First-principles data

amorphous 1:3:2 indium-gallium-zinc oxide, O atom (bonded to 2 Ga and 1 Zn; 2.74 Å from the defect) at an O vacancy (charge 0; the missing O was bonded to 1 In and 3 Ga; nearest metals Ga at 1.4 Å, Ga at 1.5 Å, Ga at 2.4 Å, In at 2.4 Å and Ga at 3.2 Å)
functional: r2SCAN meta-GGA
remark: such values missed their lab check; a learned potential made the glass
¹⁷O quadrupolar coupling constant C_Q: -5.83 MHz
electric-field-gradient (EFG) asymmetry η: 0.74

a 4-layer stack of BN in Ab Ca Bc Cb stacking, sites lettered from the bottom, anions in capitals
functional: r2SCAN+rVV10
remark: not checked against measurements
areal binding energy per interlayer interface: 21.19 meV/Å²
electrostatic potential jump from the vacuum below to the vacuum above: -243.6 mV
2D electric polarization along the upward surface normal: -2.157 pC/m